Calculated properties

The (001) facet of TaNb2 (I4/mmm) (9.8-Å-thick slab) was studied in rev-vdW-DF2, where its workfunction equals 3.80 eV.
The (100) surface of Ta8Pt (I4/mmm) (14.4 Å film) was studied in PBEsol, where its workfunction equals 4.09 eV.
A two-dimensional crystal of VTe5 (Cmcm) (2L) was studied in r2SCAN+D3(BJ) (remark: doubtful: the k-mesh, or the interpolation on it, may be too coarse), where its workfunction equals 4.49 eV.
A (100)-oriented slab of MoAl (around 8 angstroms thick, outermost aluminum swapped out for titanium) was studied in r²SCAN, where its workfunction equals 4.04 eV.
Within PBEsol, the (110) facet of LaY2In3 (P4/mmm) (8.0-Å-thick slab) (remark: doubtful: the cells may differ in a second way, such as a distortion that only some of them made, so their differences needn't come from the stated change) is found to have a workfunction of 3.61 eV.
The (001) surface of Mn4CuS8 (F-43m) (13.8 Å film) was studied in HSEsol (remark: not the ground state; doubtful: this k-mesh is coarse for a metal), where its workfunction equals 5.74 eV.
Within r²SCAN, Sn_{Rh} in a sheet of RhSbS3 (1 out of 8) (remark: doubtful) is found to have a workfunction of 5.09 eV.
The (110) facet of Pt2Pd (I4/mmm) (9.8-Å-thick slab) was studied in r2SCAN+D3(BJ)-ATM, where its workfunction equals 5.47 eV.
Within SOGGA, the (101) facet of MgY8S4 (I4/m) (3.7-Å-thick slab) is found to have a workfunction of 3.13 eV.
Within PBEsol, the (001) facet of Ti8Nb (I4/mmm) (4.0-Å-thick slab) is found to have a workfunction of 4.20 eV.
Within HSE06, the (100) facet of WRhPtNi (I-4m2) (3.8-Å-thick slab) is found to have a workfunction of 5.16 eV.
Within PBEsol, the (010) facet of NiAuSn2 (Pmmn) (9.0-Å-thick slab) is found to have a workfunction of 4.53 eV.
The (110) facet of AgCuSn (F-43m) (6.4-Å-thick slab) was studied in PBEsol (remark: doubtful), where its workfunction equals 4.46 eV.
A (100)-oriented slab of Sc3SiN (~9 Å thick, indexed on the ordered crystal's axes, outermost Sc replaced by Ga) was studied in HSE03+SOC, where its workfunction equals 3.96 eV.
The (100) surface of V2WCr3 (Cmmm) (8.3 Å film) was studied in HSE06, where its workfunction equals 4.87 eV.
The (110) surface of HfPtCuIn (F-43m) (6.8 Å film) was studied in r²SCAN, where its workfunction equals 4.36 eV.
The (110) facet of Nb3Cr (Fm-3m) (6.7-Å-thick slab) was studied in r²SCAN, where its workfunction equals 4.61 eV.
The (110) facet of AgCuAl3 (I4mm) (5.9-Å-thick slab) was studied in r²SCAN, where its workfunction equals 4.43 eV.
Within PBEsol, the (001) facet of CaRhP (P213) (9.2-Å-thick slab) is found to have a workfunction of 3.74 eV.
The (11-20) facet of MgYRh4Sb2 (R-3m) (11.1-Å-thick slab) was studied in PBEsol, where its workfunction equals 3.95 eV.
Within HISS, the (100) facet of GdFe2B2 (I4/mmm) (5.4-Å-thick slab) is found to have a workfunction of 3.74 eV.
The (001) surface of Ir5Rh4 (Immm) (5.7 Å film) was studied in rev-vdW-DF2, where its workfunction equals 5.57 eV.
The (001) facet of oP10-FeB4 (9.0-Å-thick slab) was studied in r²SCAN, where its workfunction equals 5.31 eV.
Within r²SCAN, the (10-10) surface of Fe6Co5Ni (P-3m1) (6.9 Å film) is found to have a workfunction of 4.14 eV.
Within PBEsol, a (10-10)-oriented slab of MnNi5 (approximately 7 Å in thickness, {11-20}-oriented with respect to the parent hexagonal axes) is found to have a workfunction of 4.64 eV.
Within r2SCAN+D3(BJ), the (110) surface of TaIrGe (F-43m) (12.6 Å film) is found to have a workfunction of 4.47 eV.
Within LDA, a two-dimensional crystal of IrSnS4 (C2/m) (1-layer-thick film) is found to have a workfunction of 6.46 eV.
Within PBEsol, the (11-20) surface of MgAu2ZnAl (P3m1) (8.9 Å film) is found to have a workfunction of 4.37 eV.
The (010) facet of TiMo3 (Immm) (6.6-Å-thick slab) was studied in BEEF-vdW, where its workfunction equals 4.82 eV.
Within PBEsol, Nb_{Zr}[0] in a sheet of HfZrNbS6 (periodic cell with 36 atoms) is found to have a workfunction of 5.58 eV.
Within r²SCAN, a (100)-oriented slab of YMnPdSi2 (around 8 angstroms thick, outermost manganese swapped out for iron) (remark: doubtful) is found to have a workfunction of 4.23 eV.
The (110) surface of Ir4Rh5 (I4/mmm) (11.4 Å film) was studied in r2SCAN+SOC, where its workfunction equals 5.44 eV.